crystal	functional	300 °C reverse rate constant per site at unit coverages, log10(k/s⁻¹)
the reaction Cu(C2H5)* + H* → Cu* + C2H6* on Al/Cu-terminated η2-CuAl(001) (axes b < c < a)	harmonic transition-state theory on RPBE//rev-vdW-DF2	2.9